HISS gives HfCu2Ni in Pmn21 a mean density of states in a window of roughly ±0.4 eV centred on EF of 0.337 states/eV per atom. vdW-DF2 gives the (001) surface of BaAg4As2 in P42/mnm (8.6 Å film) an electron work function of 3.86 eV. PBEsol+SOC gives pyrochlore In2Ir2O7 a mean density of states in a window of roughly ±0.4 eV centred on EF of 0.512 states/eV per atom. rev-vdW-DF2 gives TiTaC in P3m1 a mean density of states in a window of roughly ±0.4 eV centred on EF of 0.750 states/eV per atom.